Calculated properties

Ti3VO8 [Cmmm], +2.4% biaxial strain in the (100) plane
functional: GGA-PBEsol
distance from Ti to its farthest first-shell neighbor: 2.042 Å
strain along the (100) plane normal: -0.870 %

Zr2Ti3N5 [C2/m], +2% uniaxial strain along [001]
functional: r²SCAN
distance from Ti to its farthest first-shell neighbor: 2.244 Å
mean ε<sub>trans</sub>: -0.513 %

HfTi<sub>2</sub>NiSi<sub>4</sub> [Pm, no. 6], at 10 GPa
functional: GGA-PBEsol
remark: doubtful
distance from Ti to its farthest first-shell neighbor: 2.818 Å

TiMo [Cmmm, no. 65], +1% axial strain in the [001] direction
functional: LDA
distance from Ti to its farthest first-shell neighbor: 3.122 Å
mean ε<sub>trans</sub>: -0.372 %

Hf2ZrTiO8 [Pm], +1.6% uniaxial strain along [010]
functional: GGA-PBEsol
distance from Ti to its farthest first-shell neighbor: 2.322 Å
mean ε<sub>trans</sub>: -0.384 %

Ti<sub>2</sub>NbN<sub>3</sub> [C2/m, no. 12], (001) in-plane biaxial strain of -1%
functional: GGA-PBEsol
distance from Ti to its farthest first-shell neighbor: 2.128 Å
strain along the (001) plane normal: 0.901 %

Ti<sub>2</sub>NbVO<sub>8</sub> [Immm, no. 71]
functional: GGA-PBEsol
distance from Ti to its farthest first-shell neighbor: 1.982 Å

ordered TiGe<sub>0.5</sub>Si<sub>1.5</sub> [P2/c, no. 13], (001) in-plane biaxial strain of -2%
functional: GGA-PBEsol
distance from Ti to its farthest first-shell neighbor: 3.208 Å
strain along the (001) plane normal: 0.502 %

ordered Zr<sub>0.5</sub>Ti<sub>0.5</sub>Pb [Pmma, no. 51]
functional: LDA
distance from Ti to its farthest first-shell neighbor: 3.306 Å

TiNbCo4Al2 [Pmm2]
functional: GGA-PBEsol
distance from Ti to its farthest first-shell neighbor: 2.740 Å

TiPdSi<sub>2</sub> [P2<sub>1</sub>/m, no. 11], (100) in-plane biaxial strain of -1.6%
functional: GGA-PBE
distance from Ti to its farthest first-shell neighbor: 2.745 Å
strain along the (100) plane normal: 1.825 %

HfTi3O8 [Cm], -1.5% biaxial strain in the (001) plane
functional: GGA-PBE
distance from Ti to its farthest first-shell neighbor: 1.983 Å
strain along the (001) plane normal: 1.891 %